Computed values

crystal  system  theory  remark  segregation energy from the film's middle (negative if favorable) [eV per Zr]
isolated TiO2(101) slab of 6 cation layers cleaved from bulk anatase (I41/amd)  2x1 cell, bare film, Zr-doped at 1 Ti sites, cell area 39 Å², dopants at the surface cation sites  r2SCAN+rVV10  this method missed its lab check  -0.109